{"compound": "tetragonal Ag2ZnIn", "space_group": "P4mm", "method": "r²SCAN", "In 5p electron count per atom (filled states)": 2.6, "barycentre of the filled part of the In 5p band referenced to the Fermi energy [eV]": -3.54}
{"compound": "orthorhombic Ni2PaTeO8", "space_group": "Cmmm", "method": "r2SCAN+U", "Te 5s electron count per atom (filled states)": 0.7, "barycentre of the filled part of the Te 5s band referenced to the Fermi energy [eV]": -9.90, "Te 5p electron count per atom (filled states)": 1.2, "barycentre of the filled part of the Te 5p band referenced to the Fermi energy [eV]": -5.85, "O 2p electron count per atom (filled states)": 4.9, "barycentre of the filled part of the O 2p band referenced to the Fermi energy [eV]": -2.78}
{"compound": "orthorhombic Y3Ga3Al2", "space_group": "Cmcm", "method": "r²SCAN", "Al 3p electron count per atom (filled states)": 2.1, "barycentre of the filled part of the Al 3p band referenced to the Fermi energy [eV]": -3.30}
{"compound": "MgPd6Cu5", "space_group": "Immm", "method": "r²SCAN", "Pd 4d electron count per atom (filled states)": 9.5, "barycentre of the filled part of the Pd 4d band referenced to the Fermi energy [eV]": -2.59, "Cu 3d electron count per atom (filled states)": 9.8, "barycentre of the filled part of the Cu 3d band referenced to the Fermi energy [eV]": -2.04}